Hf5Zr2N2 (space group C2/m) by DFT (PBEsol) (remark: without LO-TO splitting) => highest phonon wavenumber at q = 0 (without LO–TO splitting) 544 cm-1
Hf4C2AsTe (space group P-6m2) by SevenNet-l3i5 (machine-learned potential) (remark: without LO-TO splitting) => highest phonon wavenumber at q = 0 (without LO–TO splitting) 560 cm-1